Computed values

compound & symmetry & case & method & result \\
\hline
Ge3 N4 O2 Si1 & P1 & - & mBJ & calculated largest E_g near the Fermi energy 4.897 eV; calculated E_gap (HOMO-LUMO) 4.897 eV \\
Bi2 O2 S1(100) surface & Pnnm & thickness t = 7.6 Å & SOGGA & E_vac − E_VBM 4.93 eV \\